First-principles data

HfZrCu2Ga2 in P-6m2, ordered P-6m2 structure with 75% unlike-atom pairs by r2SCAN+rVV10 (remark: doubtful: the cells may differ in a second way, such as a distortion that only some of them made, so their differences needn't come from the stated change) -> energy relative to the P-6m2 order with 50% unlike pairs -12.35 meV/atom